formula; space group; system; theory; remark; result
Li4PtPdGa2; R3m; neutral Ga-on-Pt antisite, 32-atom cell, from the pure elements; DFT-LDA; doubtful: it includes the strain energy of another functional's geometry; energy of formation 1.03 eV
SnSiGeN4; Pm; -; DFT (PBEsol); -; bulk modulus B0 142 GPa